First-principles data

wurtzite GaN alloyed with Ca and Sn at 12.5% and 12.5% of the cation sites, respectively, zero external stress, random alloy modelled by one Ga36Ca6Sn6N48 SQS by hybrid DFT (HSE06) (remark: this method missed its lab check) -> calculated band-gap energy (counting any defect levels) 1.68 eV
NbAs in I4_1md, tetragonal by DFT (r2SCAN) (remark: not checked against measurements) -> bulk ballistic G/A along [010] (T = 300 K) 0.0505 ×10¹⁵ S/m²
gaseous Mo(SiH3O)2Br2 by ωB97M-V//ωB97X-D3(BJ) -> spin multiplicity of the ground state 3
atomic O adsorbed on Si-terminated tetragonal MoSi2(112) precovered with 14.5 O per nm², A = 1.24 nm² by rev-vdW-DF2 (remark: the surface itself rearranges; the layer has a lower arrangement that the search missed; may include a further rebuilding of the surface) -> total net Bader charge summed over the adsorbate atoms -1.56 e, adsorption-induced work function shift Δφ 0.07 eV, highest-frequency harmonic mode of the adsorbate 656 cm^-1